r²SCAN+SOC predicts that the (001) facet of rock-salt ThC [Fm-3m] (5.3 Å film) has a surface energy σ of 0.81 J/m^2. PET-MAD-S 1.6 (machine-learned potential) predicts that the (10-10) facet of Nb3W2Mo4 [P-3m1] (15.5 Å film) has a surface energy σ of 3.11 J/m^2. r²SCAN+rVV10 gives the (11-20) surface of Ru2PtNiAl4 [R-3m] (10.5 Å film) a surface energy σ of 2.23 J/m^2. GAM gives the (010) facet of CdZn3S4 [Cm] (9.6 Å film) (remark: doubtful: it includes the strain energy of another functional's geometry) a surface energy σ of 0.33 J/m^2. LDA gives the (101) facet of Mg4SnSb [P4/mmm] (3.9 Å film) (remark: doubtful: it includes the strain energy of another functional's geometry) a surface energy σ of 0.55 J/m^2. r2SCAN gives the (010) facet of Sr2Ag2ZrS5 [C2/m] (7.7 Å film) a surface energy σ of 0.61 J/m^2. PBEsol gives the (010) facet of W5Ag3 [Immm] (11.3 Å film) a surface energy σ of 2.34 J/m^2. r2SCAN predicts that the (11-20) facet of TaNb2VC2 [P3m1] (4.6 Å film) has a surface energy σ of 3.25 J/m^2. LDA predicts that the (001) facet of NiAu2 [C2/m] (6.7 Å film) (remark: doubtful: it includes the strain energy of another functional's geometry) has a surface energy σ of 1.83 J/m^2. r2SCAN predicts that the (101) surface of Zr8Au [I4/mmm] (11.6 Å film) has a surface energy σ of 1.71 J/m^2. r²SCAN+SOC predicts that the (100) surface of Hf4Rh3Zn [I4/mmm] (4.6 Å film) (remark: doubtful: it includes the strain energy of another functional's geometry) has a surface energy σ of 1.62 J/m^2. HSE06 predicts that the (10-10) facet of Mg3RuPd2Sn3 [P-62m] (19.7 Å film) (remark: doubtful: it includes the strain energy of another functional's geometry) has a surface energy σ of 1.06 J/m^2. PBEsol predicts that the (11-20) surface of BaAuO2 [P63/mmc] (10.5 Å film) has a surface energy σ of 0.39 J/m^2. HSE12s gives the (10-11) facet of Pt2NiSi4 [R-3m] (9.7 Å film) (remark: doubtful: it includes the strain energy of another functional's geometry) a surface energy σ of 1.15 J/m^2. r2SCAN gives the (101) facet of IrCoGe4 [P4/mmm] (6.6 Å film) a surface energy σ of 0.83 J/m^2. HSE06 predicts that the (10-10) surface of SrCu3Si2 [P63/mmc] (10.4 Å film) (remark: doubtful: it includes the strain energy of another functional's geometry) has a surface energy σ of 1.11 J/m^2. r²SCAN+rVV10 predicts that the (10-10) facet of LaCoZn [P-62m] (12.1 Å film) has a surface energy σ of 1.33 J/m^2. PBEsol predicts that the (010) facet of Sc6Se2S3 [C2/m] (11.0 Å film) has a surface energy σ of 1.15 J/m^2. HISS gives the (10-10) facet of Ti5Ni7 [P-3m1] (4.1 Å film) (remark: doubtful: it includes the strain energy of another functional's geometry) a surface energy σ of 2.23 J/m^2. TM predicts that the (110) facet of RuCuGa2 [P4/mmm] (4.4 Å film) (remark: doubtful: it includes the strain energy of another functional's geometry) has a surface energy σ of 1.71 J/m^2. PET-OMat-S (machine-learned potential) predicts that the (100) surface of Ni7As2Te [I4/mmm] (5.7 Å film) has a surface energy σ of 1.06 J/m^2. PBEsol predicts that the (001) facet of EuH2 [Pnma] (6.9 Å film) has a surface energy σ of 0.85 J/m^2. HISS predicts that the (010) facet of K2S2O5 [P2_1/m] (6.1 Å film) (remark: doubtful: it includes the strain energy of another functional's geometry) has a surface energy σ of 0.27 J/m^2. SG4 gives the (11-20) surface of Y2SSeH2 [P-3m1] (3.8 Å film) (remark: doubtful: it includes the strain energy of another functional's geometry) a surface energy σ of 0.89 J/m^2.